formula & space group & case & method & remark & result \\
\hline
Dy2O3 (dysprosium(III) oxide) & Ia-3 & interstitial Ta atom (Ta_{i}) & HSE06 & a lower state may be missing; spin-orbit coupling matters here, and is left out; less sure for a partly filled d or f shell; an unsure finite-size correction; a charge may not be stable; the host's gap may be too narrow; this method missed its lab check & (4+/5+) charge transition level above the VBM 2.77 eV; (4+/5+) charge transition level below the CBM 2.70 eV \\
4H-SiC & P63mc & interstitial B, net spin 0 μB at charge +3 and 1 μB at charge +2, in a metastable form at charge +2 & r2SCAN & this method missed its lab check & (2+/3+) charge transition level above the VBM 0.96 eV; (2+/3+) charge transition level below the CBM 1.65 eV \\
alpha-gallium mononitride & - & Ga-site Rh (RhGa), most stable geometry for each charge state & HSE06 & not checked against measurements & (−/0) charge transition level above the VBM 2.07 eV; pressure coefficient of the energy separation from the VBM up to the (0/-1) level 14 meV/GPa; ∂(E_CBM − ε(0/-1))/∂P 24 meV/GPa \\
2H-aluminium nitride & - & pair made of Al-site Li and Al-site Ti (LiAl–TiAl), most stable geometry for each charge state & HSE06 & its two charges lie on unlike sites or axes; not checked against measurements & (−/0) charge transition level above the VBM 1.32 eV; pressure coefficient of the energy separation from the VBM up to the (0/-1) level -5 meV/GPa; ∂(E_CBM − ε(0/-1))/∂P 48 meV/GPa \\
Ni_Se in free-standing monolayer 2H-WSe2 & - & - & rev-vdW-DF2 & such values missed their lab check & (−/0) charge transition level above the VBM 1.56 eV; (−/0) charge transition level below the CBM 0.04 eV; ε(0/-1) − E_vac -3.76 eV \\
single interstitial Al atom in a-MgAl2O4 & - & mean of per-cell minimum-energy sites & r2SCAN & not checked against measurements; a learned potential made the glass; a charge between them is left out, as it didn't stay on the guest & (+/3+) charge transition level above the VBM 3.37 eV \\
W adatom on free-standing monolayer WSi2N4 & - & - & r2SCAN+rVV10 & such values missed their lab check & (0/+) charge transition level above the VBM 0.72 eV; (0/+) charge transition level below the CBM 1.52 eV; ε(+1/0) − E_vac -4.49 eV; (−/0) charge transition level above the VBM 1.82 eV; (−/0) charge transition level below the CBM 0.42 eV; ε(0/-1) − E_vac -3.40 eV \\
alpha-Al2O3 & R-3c & N on O's site, in its lowest form at each charge & HSE06 & not checked against measurements & (−/0) charge transition level above the VBM 2.94 eV; pressure coefficient of the energy separation from the VBM up to the (0/-1) level 6 meV/GPa; ∂(E_CBM − ε(0/-1))/∂P 46 meV/GPa \\
trigonal tellurium & - & interstitial Mg atom (Mg_{i}) & DD-RSH-CAM + a hydrogenic model with r2SCAN's band mass & an unsure finite-size correction; a lower state may be missing; spin-orbit coupling matters here, and is left out; this method missed its lab check & (+/2+) charge transition level above the VBM 0.44 eV; (+/2+) charge transition level below the CBM 0.00 eV; (0/+) charge transition level above the VBM 0.44 eV; (0/+) charge transition level below the CBM 0.00 eV \\
bixbyite In2O3 & Ia-3 & Ag on In's site, on the 24d site with 6 O neighbours at a mean 2.19 Å & r2SCAN with HSE06 band edges & less sure for a partly filled d or f shell; the carriers may be the host's own; a charge may not be stable; the host's gap may be too narrow & (+/2+) charge transition level above the VBM 0.46 eV; (+/2+) charge transition level below the CBM 2.14 eV \\
diamond cubic Si & Fd-3m & As on Si's site next to C on Si's site, in its lowest form at each charge & DD-r2SCAN & the pair may not be bound & (−/0) charge transition level above the VBM 0.87 eV; pressure coefficient of the energy separation from the VBM up to the (0/-1) level -4 meV/GPa; ∂(E_CBM − ε(0/-1))/∂P -13 meV/GPa \\
InGaZnO4 (indium gallium zinc oxide) & P2/m & pair made of Ga-site Sn and an interstitial H atom (Sn_{Ga}–H_{i}), no cation disorder, net spin moment 1 μB in charge state +1 and 0 μB in charge state 0, charge state 0 being a metastable configuration & DD-r2SCAN & one charge is never the lowest (negative U); the pair isn't bound at some charges & (0/+) charge transition level above the VBM 3.13 eV; (0/+) charge transition level below the CBM 0.95 eV \\
m-hafnium dioxide & - & Hf-site P (PHf), spin magnetic moments of 0 and 1 μB in charge states +1 and 0, respectively, metastable in charge state 0 & r2SCAN & one charge is never the lowest (negative U); this method missed its lab check & (0/+) charge transition level above the VBM 4.32 eV; (0/+) charge transition level below the CBM 0.26 eV \\
beta-trisilicon tetranitride & P63/m & pair made of Si-site P and an interstitial H atom (P_{Si}–H_{i}), spin magnetic moments of 0 and 1 μB in charge states +2 and +1, respectively, metastable in charge state +2 & DD-r2SCAN & it has rearranged away from the named sites; one charge is never the lowest (negative U); the pair isn't bound at some charges & (+/2+) charge transition level above the VBM 3.64 eV; (+/2+) charge transition level below the CBM 3.31 eV \\
InAl7N8 & Cm & Gd on Al's site, an ordered alloy, on the 2a site with 4 N neighbours at a mean 1.91 Å & DD-RSH-CAM & 4f levels left out & (0/+) charge transition level above the VBM 0.62 eV; (0/+) charge transition level below the CBM 4.60 eV \\
low quartz (silicon(IV) oxide) & - & Si-site Ce (CeSi) & HSE06 & less sure for a partly filled d or f shell; the host's gap may be too narrow; not checked against measurements & (−/0) charge transition level above the VBM 4.76 eV; (−/0) charge transition level below the CBM 3.06 eV \\